Simulation summary

| compound | symmetry | theory | remark | bulk over shear modulus | longitudinal sound speed [km/s] | transverse sound speed [km/s] | mean sound speed [km/s] | Debye temperature [K] | minimum lattice thermal conductivity [W/(m K)] |
|---|---|---|---|---|---|---|---|---|---|
| Mn3Sr2Sb2O2 | I4/mmm | DFT-r2SCAN | metallic, and in good metals electrons carry most of the heat | 1.47 | 4.48 | 2.67 | 2.96 | 325 | 0.74 |
| In3Se2 | Fdd2 | r2SCAN+rVV10 | metallic, and in good metals electrons carry most of the heat | 2.90 | 3.02 | 1.47 | 1.65 | 167 | 0.38 |